First-principles data

formula  system  functional  lowest Wiberg bond order from Cr to the ligand's O  highest Wiberg bond order from Cr to the ligand's O  Wiberg bond order of the Cr–hydroxide bond  smallest Cr–O(water) Wiberg bond index (WBI)  greatest Cr–O$_w$ Wiberg index among the water ligands
aqueous [Cr(HO2)2(OH)(H2O)3]  octahedral, quartet, ligand bound by 2 O, protonated at O ×2; ligand, in any protonation state: peroxide  ωB97M-V/SMD//B3LYP-D4 with no outer waters  0.54  0.56  0.55  0.23  0.24